Calculations on Se on the N site in beta-Si3N4 (nitrogen site having 3 silicon neighbours, mean distance 1.73 Å, excess of spin-up over spin-down worth 1 μB at charge 0 and 0 μB at charge -1) with r2SCAN meta-GGA (remark: one charge is never the lowest (negative U); such values missed their lab check) yield a PL FWHM (0 K, hole capture, initial charge -1) of 0.60 eV.
With DD-r2SCAN, we obtain for interstitial B in monoclinic HfO2 (space group P21/c) (net spin 1 μB at charge -2 and 0 μB at charge -3, in a metastable form at charge -2) (remark: one charge is never the lowest (negative U); the host also self-traps holes; such values missed their lab check) a PL FWHM (0 K, hole capture, initial charge -3) of 0.48 eV.
Calculations on Mg on Si's site next to a vacancy of C in 4H-SiC (space group P63mc) (on the hexagonal site of C and the quasi-cubic site of Si, net spin 0 μB at charge 0 and 1 μB at charge -1) with HISS (remark: such values missed their lab check) yield an emission linewidth at 0 K for electron capture by the 0 charge state of 0.37 eV and a PL FWHM (0 K, hole capture, initial charge -1) of 0.41 eV.
With HISS, we obtain for the Ge interstitial in diamond cubic Si (total magnetic moment 0 μB for q = 0 and 1 μB for q = -1) (remark: such values missed their lab check) a PL FWHM (0 K, hole capture, initial charge -1) of 0.09 eV.
With HISS, we obtain for the vacancy–H complex (Vac_Ga–H_i) in wurtzite GaN (total magnetic moment 1 μB for q = -1 and 0 μB for q = -2) (remark: such values missed their lab check) an emission linewidth at 0 K for electron capture by the -1 charge state of 0.45 eV and a PL FWHM (0 K, hole capture, initial charge -2) of 0.43 eV.